DFT results

| Crystal | Symmetry | Case | Method | Substitution energy [eV] |
|---|---|---|---|---|
| chalcopyrite copper aluminum sulfide | - | Ni at the Al position (Ni_Al), 1 in every 8 substituted | r2SCAN meta-GGA | 2.5 |
| strontium platinum aluminum germanide (Sr₂Pt₄AlGe₃) | P4̄m2 | In at the Ge position (In_Ge) (4-fold site), 1 in every 12 substituted | HSE06 hybrid DFT | 0.3 |
| intermetallic Sc₄AgZnGa₂ | R3̄m | Ti at the Sc position (Ti_Sc) (8-fold site), 1 in every 16 substituted | r2SCAN+D3(BJ) | 0.6 |
| strontium bismuth oxide (SrBi₂O₆) | P3̄1m | Hf at the Bi position (Hf_Bi), 1 in every 6 substituted | vdW-DF-cx | -6.6 |